DFT results

Al3BC (P6_3cm, No. 185) | DFT (r2SCAN) | bulk modulus 152 GPa
YBi14MoAs8S12 (Cm, No. 8) | r2SCAN+rVV10 | bulk modulus 42 GPa
Nb2SnB3 (Cmmm, No. 65) | DFT (r2SCAN) | bulk modulus 162 GPa
YGeO (P4/nmm, No. 129) | DFT (r2SCAN) | bulk modulus 94 GPa
Ba5Sn2O9 (C2/m, No. 12) | DFT (r2SCAN) | bulk modulus 101 GPa
K2Co3Ga13 (Pmma, No. 51) | r2SCAN+rVV10 | bulk modulus 54 GPa
Zn3Al2Sn3As8 (I-43m, No. 217) | r2SCAN+rVV10 | bulk modulus 66 GPa
Ti2FeCo3Si2 (Pn-3m) | DFT (r2SCAN) | bulk modulus 223 GPa
Nb4MoO13 (Pm, No. 6) | DFT (r2SCAN) | bulk modulus 134 GPa
gadolinium zirconate (Ama2, No. 40) | DFT (r2SCAN) | bulk modulus 162 GPa; vs experiment: Gd2Zr2O7 (pyrochlore, Fd-3m): bulk modulus = 178 GPa
BaPbSnTeSe2 (Cm) | r2SCAN+rVV10 | bulk modulus 37 GPa
Ta3AuAl2C (Fd-3m) | DFT (r2SCAN) | bulk modulus 210 GPa
SrCa3CdO5 (Cm, No. 8) | DFT (r2SCAN) | bulk modulus 114 GPa
Pb2Ti4O9F2 (C2/m, No. 12) | DFT (r2SCAN) | bulk modulus 130 GPa
ZrMnGe (P4/nmm, No. 129) | DFT (r2SCAN) | bulk modulus 120 GPa
Sc8Ag4Ga3Sn (P4/mmm) | DFT (r2SCAN) | bulk modulus 87 GPa
YThSi2 (Pmma, No. 51) | DFT (r2SCAN) | bulk modulus 97 GPa
NiFeTe (R3m) | DFT (r2SCAN) | bulk modulus 107 GPa
Ag2Co2O7 (Fd-3m, No. 227) | DFT (r2SCAN) | bulk modulus 200 GPa
Ba2La2Sb3 (I-4, No. 82) | DFT (r2SCAN) | bulk modulus 39 GPa
Cr8Ni3Al (C2/m, No. 12) | DFT (r2SCAN) | bulk modulus 133 GPa
CoAl3O6 (Pc, No. 7) | DFT (r2SCAN) | bulk modulus 260 GPa
Mg8Hg7RhTe16 (R3m, No. 160) | r2SCAN+rVV10 | bulk modulus 41 GPa
Rb2Zn2ZrSeS4 (Cmcm) | DFT (r2SCAN) | bulk modulus 33 GPa
SnP3 (R-3m) | r2SCAN+rVV10 | bulk modulus 52 GPa
La4Si2AsO8Cl (P2_1/m, No. 11) | r2SCAN+rVV10 | bulk modulus 104 GPa
TiO2 (P321) | DFT (r2SCAN) | bulk modulus 217 GPa; vs experiment: TiO2 (rutile, P42/mnm): bulk modulus = 215.5 GPa (adiabatic, ultrasonic)
BaYAgTe3 (Cmcm, No. 63) | r2SCAN+rVV10 | bulk modulus 40 GPa
TlZnO(AsO4) (Pnnm, No. 58) | DFT (r2SCAN) | bulk modulus 67 GPa
In17RuMo2SbO36 (P1) | DFT (r2SCAN) | bulk modulus 175 GPa
Ti9GeS16 (P-3m1, No. 164) | DFT (r2SCAN) | bulk modulus 58 GPa
NaCa3GeSe3 (P-42m, No. 111) | DFT (r2SCAN) | bulk modulus 40 GPa